According to transition-state theory on r2SCAN+rVV10, (ethylcyclopentadienyl)(pyrrolyl)ruthenium adsorbed on a full inhibitor layer of bis(dimethylamino)dimethylsilane (bound by SiMe2(NMe2)2 + H* → SiC4H12N* + C2H7N; 2.1 per nm²) on amorphous SiO2 surface bearing 4.1 OH groups per nm² (in-plane cell area 1.45 nm²) (remark: not checked against measurements; one patch of a glass that a learned potential made; the slab has a lower form; with estimated vibrations) has a Arrhenius activation energy of molecular desorption (250 °C) of 0.56 eV, a log10 of the prefactor of molecular desorption in s⁻¹ (250 °C) of 18.0, a log10 of the rate constant of molecular desorption in s⁻¹ (150 °C) of 11.2 and a log10 of the rate constant of molecular desorption in s⁻¹ (250 °C) of 12.5.